Computed values

| Compound | Space group | Method | Result |
|---|---|---|---|
| Y2CoRh intermetallic | Amm2, #38 | r2SCAN meta-GGA | states at the Fermi level per eV per atom of its element (Y 4d) 0.32; states at the Fermi level per eV per atom of its element (Co 3d) 0.24; states at the Fermi level per eV per atom of its element (Rh 4d) 0.15 |
| GdCu4Tl intermetallic | F-43m, #216 | r2SCAN meta-GGA | electrons per atom (filled shells, Tl 6s) 1.3; band centre from the Fermi level (filled shells, Tl 6s) -7.39 eV; electrons per atom (filled shells, Tl 6p) 2.8; band centre from the Fermi level (filled shells, Tl 6p) -2.84 eV |
| C2H9GaN2 | Cc, #9 | r2SCAN+rVV10 | bulk modulus 9 GPa |
| CrXeF6 | P21/c, #14 | r2SCAN+U+rVV10 shifted to the HSE06 gap | refractive index at 589 nm (along b) 1.51; refractive index at 589 nm (at 26° from a) 1.62; refractive index at 589 nm (at 11° from c) 1.90 |